Mn6N (C2/m), neutral Mn-on-N antisite, 28-atom cell | DFT-HSE06 | density of states N(E) averaged over approximately E<sub>F</sub> ± 0.4 eV: 0.653 states/eV per atom